DFT results

| formula | system | theory | remark | desorption energy of the gaseous product [eV] |
|---|---|---|---|---|
| amorphous SiO2 with 4.1 OH per nm² | etch step (*O)3Si(OH) + H2O(g) + NH3(g) → (*O)2Si(OH)2 + *OH + NH3(g) (H2O breaking the Si-O back bond, with NH3 as the proton's relay), at the Si that starts bonded to O at 1.59, O at 1.62, O at 1.64 and O at 1.65 Å, whose 1.62 Å bond breaks, 1.45 nm² cell | rev-vdW-DF2//r²SCAN+rVV10 | not checked against measurements; a better way to the gas may need less; one patch of a glass that a learned potential made; one site of one small amorphous model; the surface is metastable, as it has a lower form | 0.81 |
| silicon (100) surface, 2×1 dimer reconstruction, with one hydrogen atom on each dimer atom | reaction Mo(C6H6)2 → Mo(C6H6)* + C6H6, 1.18 nm² periodic slab model | HSE06-D3(BJ)//r²SCAN+rVV10 | not checked against measurements; other bonds change too | 0.48 |